With GGA-PBE, we obtain for Cs₃Rb₂Br₂I₃ (space group I4/mmm, tetragonal) a mean atomic volume of 50.3 A^3/atom. With PET-OMAD-S (machine-learned potential), we obtain for Mo₂Ti₂Si₃Ge (space group Pm, monoclinic) ((001) plane strained biaxially by +0.5%) a mean atomic volume of 14.9 A^3/atom.